titanium(IV) telluride (TiTe₂), 2D sheet, in-plane strain: +1.2%, biaxial
functional: DFT-PBE
WF: 4.90 eV